Simulation summary

crystal & functional & remark & E$_{TS}$ − E$_{IS}$, with the adsorbed reactant as initial state [eV] \\
\hline
loss of one H from SiH$_{3}$OC(CH$_{3}$)(CHC(CH$_{3}$)(O))* to form SiH$_{2}$OC(CH$_{3}$)(CHC(CH$_{3}$)(O))* and H* on mixed Co/Si-terminated CoSi$_{2}$(110) & RPBE//rev-vdW-DF2 & a lower, chelated state may have been missed; it probably has a faster way to split & 0.39 \\
decomposition of adsorbed SiHI$_{2}$ to adsorbed SiI$_{2}$ and adsorbed H on the silicon-terminated (10$\bar{1}$1) face of hexagonal MoSi$_{2}$ & RPBE//rev-vdW-DF2 & the surface itself rearranges; an adsorbate has partly split; the saddle has no imaginary mode on a rigid slab; the barrier may be too low, as DFT didn't follow the whole path & 0.08 \\